A Ga atom (bonded to 4 O; 2.98 Å from the defect) at interstitial H (charge +1; as a hydroxyl; nearest metals Zn at 2.4 Å, Zn at 2.6 Å, In at 2.7 Å, Ga at 3.0 Å and In at 3.0 Å) in a-InGaZnO₄ (cooling rate 270 K/ps) was studied in LAK on r2SCAN geometries (remark: such values missed their lab check; a learned potential made the glass; includes a lasting rearrangement of the glass), where its quadrupole coupling C_Q of ⁷¹Ga equals -22.3 MHz.